Calculated properties

| compound | space group | system | functional | remark | result |
|---|---|---|---|---|---|
| Fe14AlSi | P4/mmm | neutral Fe vacancy (site 4 of 5), 32-atom cell, from the pure elements | BEEF-vdW | doubtful: it includes the strain energy of another functional's geometry | E_form 2.1 eV |
| Cd2HgZnTe4 | No. 111 | manganese substitutional on zinc (MnZn), 1 in 4 | DD-PBE0 | - | computed widest gap in the density of states around EF 0.902 eV; computed energy gap between occupied and unoccupied states 0.902 eV; cell spin magnetic moment 5 μB; largest single-site spin moment (m_max) 4.357 μB |
| TiIrZn2 | No. 216 | - | PBEsol+SOC | - | electronic density of states near the Fermi level (within about 0.2 eV) 0.791 states/eV per atom; Fermi velocity averaged over the Fermi surface 2.902 10⁵ m/s |
| InSe2 | C2/m | sheet, 1 layer | HSE06+D3 | - | VBM depth below vacuum 6.1 eV |
| Mg2Sc2Pt3 | R-3m | (10-11) surface, 11.6 Å film | HISS | - | computed bandgap 0.0 eV |
| SnCd2HgS4 | I-4 | - | HSE | - | average volume per atom 28 A^3/atom |
| (010)-oriented B4PAs2Sb surface | No. 8 | 6.8 Å film | GGA-PBEsol | - | computed minimum direct band gap 0.719 eV |
| (100)-oriented Hf2NiZnN surface | No. 129 | 13.6 Å film | HSE | - | work function φ 3.7 eV |
| (11-20)-oriented Pd2TeSe6 surface | No. 162 | 13.4 Å film | HSE12s | - | E_vac − E_CBM 4.8 eV |
| K2PbSSe | P21/m | (010) surface, 10.8 Å film | LDA | - | E_vac − E_CBM 2.7 eV |
| Ti3Rh | No. 63 | niobium substitutional on titanium (NbTi) (site 1 of 2), 1 in 24 | r²SCAN | - | energy of substitution 0.1 eV |
| SrYBS4 | No. 11 | germanium substitutional on boron (GeB), 1 in 4 | PET-OMAD-S (machine-learned potential) | - | energy of substitution 1.3 eV |